DFT results

NaMgGa4 (space group Immm) by r2SCAN -> bulk modulus 49 GPa
Hg2BeTe3 (space group Imm2) by r2SCAN+rVV10 -> bulk modulus 48 GPa
CdPt2Se3 (space group P-3m1) by r2SCAN -> bulk modulus 68 GPa
rhombohedral Ag2Mg3 (space group R-3m, no. 166) by r2SCAN -> bulk modulus 62 GPa
hexagonal CaLa2Ni6 (space group P6/mmm, no. 191) by r2SCAN -> bulk modulus 89 GPa
trigonal barium cadmium niobate (space group P-3m1, no. 164) by r2SCAN -> bulk modulus 141 GPa
cubic Ag9GaSe6 (space group P213, no. 198) by r2SCAN -> bulk modulus 55 GPa
rhombohedral AuBaLi2 (space group R3m, no. 160) by r2SCAN+rVV10 -> bulk modulus 26 GPa
hexagonal Ga2Ni3Tm (space group P6/mmm, no. 191) by r2SCAN -> bulk modulus 144 GPa
tetragonal zinc thiogallate (space group P-42m, no. 111) by r2SCAN -> bulk modulus 58 GPa
tetragonal Ge2Hf3 (space group P4/mbm, no. 127) by PBEsol -> bulk modulus 143 GPa
cubic NiSb3 (space group Im-3, no. 204) by r2SCAN -> bulk modulus 79 GPa